Computed values

* Ta4SeS in P4/nmm: r²SCAN+D4 B0 85 GPa
* Na₂LiBa₄AgTe₄F₄ in P4̄m2, tetragonal: r²SCAN+rVV10 B0 41 GPa
* TlGa(SO4)2F2 in P21/c: r²SCAN+rVV10 B0 51 GPa
* RbY₂ThSb₂Te₂ in R3̄m, rhombohedral: r²SCAN+rVV10 B0 47 GPa
* Sc₂Hf₄Re₉Al₃ in R3̄m, rhombohedral: r²SCAN B0 220 GPa
* NiCo₂AsTe₂ in Cmcm, orthorhombic: r²SCAN B0 33 GPa
* strontium zinc oxide in P4̄m2, tetragonal: r²SCAN B0 99 GPa
* CsHf2As3 in P-3m1: r²SCAN+rVV10 B0 63 GPa